First-principles data

crystal, system, functional, H-H bond length of the adsorbed species [Å]
H2 adsorbed on Si-terminated tetragonal MoSi2(112) precovered with 3.2 CH per nm², slab cell with a surface area of 1.24 nm², rev-vdW-DF2, 0.75
H₂ on Ru(0001) with 6.9 preadsorbed Cl atoms per nm², slab cell with a surface area of 1.02 nm², rev-vdW-DF2, 0.75
H₂ adsorbed on CH₂CHCH₂-precovered Ir(111) with 1.9 CH₂CHCH₂ per nm², slab cell with a surface area of 1.03 nm², rev-vdW-DF2, 0.76